Simulation summary

| Formula | System | Functional | Remark | Principal ²⁹Si hyperfine value (smallest in size) [MHz] | Principal ²⁹Si hyperfine value (middle in size) [MHz] | Principal ²⁹Si hyperfine value (largest in size) [MHz] |
|---|---|---|---|---|---|---|
| 4H-carborundum | F_C–Sc_Si, 4H polytype, charge +1, spin 1/2, on the hexagonal site of C and the quasi-cubic site of Si, about Cs symmetry, nucleus: Si with 4 C at 1.87 to 1.90 Å, 2.89 Å from the atom with the most spin | HSE06 hybrid DFT | the isotropic part lacks core polarization | -35.2 | -36.5 | -47.0 |